bare (110) surface of InP, etch step *PH + HCl(g) → Cl (on 1 In) + *PH-H (HCl splitting its H-Cl bond; once the site has reacted with 1 HCl), simulation box with 1.47 nm² in-plane area
functional: r2SCAN+rVV10
P-H distance at the transition state (a bond that the reaction forms): 1.68 Å
chlorine–hydrogen separation in the transition state for the bond that breaks: 1.64 Å
TS imaginary frequency (lower bound): 550 1/cm